Calculated properties

r2SCAN gives an In atom (bonded to 5 O; to 6 O without the defect; 2.46 Å from the defect) at interstitial H (charge -1; as H on metal; nearest metals Ga at 1.6 Å, In at 2.5 Å, In at 2.5 Å, Zn at 2.6 Å and Ga at 2.6 Å) in low-density a-InGaZnO4 (ρ = 5.53 g/cm³) (remark: such values missed their lab check, which had only other elements; a learned potential made the glass; usually not the lowest form at this charge) a QCC C_Q for In-115 of -232 MHz and an electric field gradient asymmetry parameter of 0.67.